Calculated properties

crystal; case; functional; remark; Cl-Zn distance of the newly formed bond in the product [Å]
fluorinated ZnO(10-10) in the wurtzite structure, 11.9×10¹⁴ F/cm²; ligand transfer F* + CCl4 → Cl* + CFCl3, which hands Cl to a top Zn atom (originally bonded to 4 F and 1 O), 1.34 nm² cell; r2SCAN+rVV10; "the product has a lower form; the surface is metastable, as it has a lower form"; 2.35